With B2GP-PLYP-D3(BJ)//ωB97X-D3(BJ), we obtain for the gas-phase dissociative ionization e⁻ + TaCl4(StBu) → TaCl3(StBu) + Cl⁺ + 2 e⁻ (remark: not checked against measurements) a thermochemical threshold energy at 0 K of 16.48 eV.
With DFT-r2SCAN, we obtain for alumina in R-3c, no. 167 (corundum-type structure, in shear on (11-20) along [1-100], other stresses relaxed) a lowest phonon frequency (over a small supercell's wavevectors without the translations, negative if imaginary, at 10.5% shear strain) of 6.01 THz and a lowest phonon frequency (over a small supercell's wavevectors without the translations, negative if imaginary, at 14% shear strain) of 5.32 THz.